compound	case	theory	remark	mean length of the stretching bonds [Å]
hydroxylated α-cristobalite SiO2(101) (single silanols, 4.9 OH/nm²)	band of the antisymmetric C-H stretch of CH2 bonded to two C (2 modes per cell) at the reacting site after the step O-H* + Ir(MeCp)(chd) → O-Ir(chd)* + MeCpH (chd = 1,3-cyclohexadiene), cell covering 1.6 square nanometres	GGA-PBEsol	the product may have lower forms	1.104